Calculated properties

* ordered SrSb$_{2.5}$As$_{0.5}$ [Cm]: SevenNet-l3i5 (machine-learned potential) formation energy -0.44 eV/atom
* MgTiPtCu [F$\bar{4}$3m]: BLYP (remark: doubtful: it includes the strain energy of another functional's geometry) formation energy -0.61 eV/atom
* NaAuC$_{2}$ [P4/mmm]: r2SCAN formation energy 0.13 eV/atom
* Co3Si2 [R-3m]: r2SCAN+rVV10 formation energy -0.27 eV/atom